DFT results

| compound | space group | case | functional | remark | workfunction [eV] |
|---|---|---|---|---|---|
| CdO | Fm-3m | (001) surface, 14.1 Å film | LDA | - | 5.11 |
| Fe3Co2 | Fmmm | (010) surface plane, 6.0 Å thin film | PBEsol | - | 5.02 |
| Sc3In2GaN6 | C2/m | (100) surface plane, 14.5 Å thin film | PBE | - | 4.14 |
| GeBiSbTe4 | R3m | sheet, 2 layers | rev-vdW-DF2 | doubtful | 5.36 |